First-principles data

tetragonal MnCoO2 (I-42d) / r2SCAN+U / V/N: 12.5 Å³/atom
orthorhombic Co2VTaSi2 (Pmn2_1) / r2SCAN meta-GGA / V/N: 12.4 Å³/atom
trigonal Ag5Zr2B2 (P-3m1) / r2SCAN meta-GGA / V/N: 16.1 Å³/atom
orthorhombic TiGeO4 (Cmmm) / HSE06 hybrid DFT / V/N: 9.8 Å³/atom